At the LDA level, TiTaNbRh (F-43m) shows a cell volume per atom of 15 Å3/atom.

According to GGA-PBEsol, YScCuNi (F-43m) has a N(E) within ~0.2 eV of E_F of 0.727 states/eV per atom, a mean Fermi speed of 4.577 10⁵ m/s, a G_Hill of 30.33 GPa, an E_VRH of 82.28 GPa, a single-crystal elastic constant C11 of 144.2 GPa and a single-crystal elastic constant C12 of 71.28 GPa.

According to r²SCAN, HfPtPdZn (I-4m2) has a cell volume per atom of 16 Å3/atom.

At the WC level, Cr2Tl (I4/mmm) shows a N(E) within ~0.2 eV of E_F of 0.950 states/eV per atom and a mean Fermi speed of 2.894 10⁵ m/s.

At the HISS level, LaAlSn (P-6m2) shows a theoretical energy band gap of 0.0 eV.

According to HSE, Pb2HfTiO6 (R3) has a theoretical energy band gap of 3.4 eV.

At the PET-MAD-S 1.6 (machine-learned potential) level, In4AlAs4Sb (R3m) shows a cell volume per atom of 29 Å3/atom.

According to GGA-PBEsol, Al5AgSe8 (F-43m) (remark: doubtful) has a static k value of 14.